First-principles data

BaGaAlTe₄ (P4/nbm, #125) by DFT-PBEsol => calculated band gap 0.78 eV
Ta4Mo3 (P6/mmm) by HSE12s+SOC => calculated band gap 0.00 eV
Ti₃Al (100) (I4/mmm, #139), 5.9 Å thick film by hybrid DFT (HSE06) => calculated band gap 0.00 eV; vs lab value: bulk Ti3Al (P63/mmc): band gap = 0 eV (metallic, no gap)
Ba3NF3 (P21/m), (010) surface, 4.0 Å film by DFT-PBEsol => calculated band gap 1.11 eV
Mg6AuGa (I4/mmm), (100) surface, 4.9 Å film by AM05 => calculated band gap 0.00 eV
LuPtP (112̄0) (P6̄m2, #187), 10.1 Å thick film by BLYP => calculated band gap 0.00 eV
RbAgInCl6 (C2), (100) surface, 10.4 Å film by DFT-PBEsol => calculated band gap 0.00 eV
HgZn₃S₃Te (Cm, #8) by revM06 => calculated band gap 1.36 eV